{"compound": "Pb2Bi2O4Se", "space_group": "I4/mmm", "system": "orbitals: Bi O Pb Se", "method": "r2SCAN+rVV10", "calculated excess of a free layer's least direct gap over its band gap [eV]": 0.77, "depth of a free layer's highest filled level below the vacuum's [eV]": 3.70, "step in the vacuum level across a free layer [eV]": 0.00, "calculated excess of a free layer's band gap over the crystal's [eV]": 0.05, "net moment of a free layer [μB per nm²]": 0}
{"compound": "PbBiCuO2Se", "space_group": "P4/nmm", "system": "orbitals: Bi Cu O Pb Se", "method": "r2SCAN+rVV10", "calculated excess of a free layer's least direct gap over its band gap [eV]": 0.16, "depth of a free layer's highest filled level below the vacuum's [eV]": 2.81, "step in the vacuum level across a free layer [eV]": 0.00, "calculated excess of a free layer's band gap over the crystal's [eV]": 0.19, "net moment of a free layer [μB per nm²]": 0}